{"formula": "monoclinic HfO2", "case": "In_Hf-Sr_Hf", "xc": "r²SCAN", "metastable ε(2-/3-) − E_v [eV]": 1.01}
{"formula": "ordered TiGe0.25Si1.75 (101) surface", "sg": "I2_12_12_1", "case": "terminated by Ti over Si, Si, Ti, Si, Si, Ti, Si, Si, Ti, Si, Si, Ti, Si, Si, Ti and Si and, on the other side, terminated by Ge over Si", "xc": "r²SCAN", "average surface energy [J/m2]": 1.93, "mean surface stress (f_xx + f_yy)/2 (tension positive) [N/m]": 0.8}